Simulation summary

## Al2N7Sc3Y2 (R3m), Si dopant on a N site (SiN) (site 2 of 7), x_Si = 14.3%
DFT (PBEsol) results
calculated E_LUMO − E_HOMO: 0.000 eV